Simulation summary

Task: estimate the DFT-r2SCAN result for Fe1 Ir2 Pd1 [R-3m].
Answer: absolute local spin moment on Fe including SOC 3.02 Bohr magnetons and spin contribution to the total magnetic moment with SOC 3.11 μB per formula unit

Q: What does GW (G0W0@r²SCAN) give for Hf2 S6 Zr1 [C2/m]?
A: The theoretical bandgap is 2.02 eV.